r²SCAN predicts that Ba2MgMoO6 (space group Fm-3m) has a vibrational Helmholtz free energy at 50 K of 60 meV atom⁻¹, a vibrational Helmholtz free energy at 100 K of 58 meV atom⁻¹, a vibrational Helmholtz free energy at 200 K of 47 meV atom⁻¹, a vibrational Helmholtz free energy at 298 K of 29 meV atom⁻¹, a vibrational Helmholtz free energy at 600 K of -65 meV atom⁻¹ and a vibrational Helmholtz free energy at 1000 K of -246 meV atom⁻¹.
r2SCAN+rVV10 gives CuTlSe (space group P4/nmm, No. 129) a centroid of the Tl-projected phonon DOS of 45 cm⁻¹, a centroid of the Cu-projected phonon DOS of 85 cm⁻¹ and a centroid of the Se-projected phonon DOS of 122 cm⁻¹.
r²SCAN predicts that V2MnSe4 (space group C2/m, No. 12) (remark: without LO-TO splitting) has a top zone-centre optical mode of 309 cm⁻¹.
r²SCAN gives monoclinic ZrO2 (at T = 600 K) an a-axis lattice thermal conductivity of 4.9 W/(m·K), a κph ∥ b of 6.0 W/(m·K) and a κ_lat (c axis) of 4.6 W/(m·K).
r²SCAN gives SnB4O7 (space group Pmn21) a mean Sn on-site force constant of 111 N/m, a mean B on-site force constant of 492 N/m and a mean O on-site force constant of 409 N/m.
r²SCAN predicts that TiCaBaO4 (space group P2_1/m, No. 11) (remark: has imaginary modes) has an electronic dielectric constant of 3.36, a refr. index of 1.83, a Δn of 0.060, a sub-gap reflectivity R of 0.086, an optical polarizability of 12.4 Å³ per formula unit and a highest longitudinal-optic (LO) polar mode frequency of 872 cm⁻¹.
r2SCAN + SOC predicts that hole carriers in SnMgAsP (space group I2_12_12_1, No. 24) has a Seebeck coefficient at 600 K and a carrier concentration of 1e+18 cm⁻³ of 634 μV K⁻¹, a Seebeck coefficient at 600 K and a carrier concentration of 1e+19 cm⁻³ of 438 μV K⁻¹, a Seebeck coefficient at 600 K and a carrier concentration of 1e+20 cm⁻³ of 252 μV K⁻¹ and a Seebeck coefficient at 600 K and a carrier concentration of 1e+21 cm⁻³ of 109 μV K⁻¹.
r²SCAN gives perovskite CuKF3 (space group I4/mcm, No. 140) an energy above the hull (EAH) of 0.0 meV atom⁻¹, an E_coh of 3.87 eV/atom and a mass per unit volume of 4.00 g cm⁻³.
r²SCAN gives CrB-type VB a temperature derivative of thermal pressure in the a direction at 300 K of 4.4 MPa/K, a thermal pressure coefficient along the b axis at 300 K of 4.4 MPa/K and a ∂Pc/∂T at constant strain at 300 K of 4.1 MPa/K.
r²SCAN predicts that half-Heusler FeNbSb has a highest longitudinal-optic (LO) polar mode frequency of 358 cm⁻¹.
r2SCAN+rVV10 gives MgSrBaSe3 (space group Pnma, No. 62) (at T = 600 K) a percentage ratio of third-order to harmonic forces under classical thermal sampling of 27, a 4ph percentage of the scattering rate of heat-carrying modes of 16 and a coherence contribution to lattice thermal conductivity in percent of 23.
r²SCAN predicts that Al7BN8 (space group Cm, No. 8) (remark: signs depend on the cell's orientation) has a piezoelectric stress coefficient e31 of 0.04 C/m², a piezoelectric stress coefficient e32 of 0.41 C/m², a piezoelectric stress coefficient e33 of -0.36 C/m² and a piezoelectric stress coefficient e35 of 0.09 C/m².
r²SCAN gives PtSr2SbO6 (space group C2/m, No. 12) (at T = 600 K) a percentage ratio of third-order to harmonic forces under classical thermal sampling of 22, a 4ph percentage of the scattering rate of heat-carrying modes of 20 and a coherence contribution to lattice thermal conductivity in percent of 14.
r²SCAN gives Pd2CaSr7O12 (space group R32, No. 155) a mean Sr on-site force constant of 126 N/m, a mean Ca on-site force constant of 171 N/m, a mean Pd on-site force constant of 546 N/m and a mean O on-site force constant of 148 N/m.
r2SCAN + SOC gives holes in Sr2SnO4 (space group Cmce) (remark: The holes are so heavy that they may hop rather than move in bands, which the calculation assumes) a Seebeck coefficient at 600 K and a carrier concentration of 1e+18 cm⁻³ of 851 μV K⁻¹, a Seebeck coefficient at 600 K and a carrier concentration of 1e+19 cm⁻³ of 653 μV K⁻¹, a Seebeck coefficient at 600 K and a carrier concentration of 1e+20 cm⁻³ of 455 μV K⁻¹ and a Seebeck coefficient at 600 K and a carrier concentration of 1e+21 cm⁻³ of 259 μV K⁻¹.
r2SCAN + SOC gives conduction electrons in α-TaO5P a peak τ-scaled power factor σS²/τ at 300 K of 19 ×10¹⁰ W/(m K² s), a peak τ-scaled power factor σS²/τ at 600 K of 43 ×10¹⁰ W/(m K² s) and a peak τ-scaled power factor σS²/τ at 900 K of 58 ×10¹⁰ W/(m K² s).